{"compound": "aminated monoclinic HfO2(001), with 3.8 bridging NH2 and 3.8 bridging OH per nm²", "system": "surface Hf atom (bonded to 5 O and N, and to F of the adsorbate; 1.3 Å below the adsorbate-free surface's top heavy atom) beside intact adsorbed SiF4, coverage 0.95 per nm²", "method": "PBEsol ΔSCF on r2SCAN+rVV10 geometries", "remark": "its lab check passed, but had no case like this; the surface is metastable, as it has a lower form; its calibration, in a metal, may not carry over; less sure for a transition metal in a compound", "core-level Hf 4f7/2 binding energy (from the vacuum level of the adsorbate-free surface, calibrated to one measured line) [eV]": 20.60}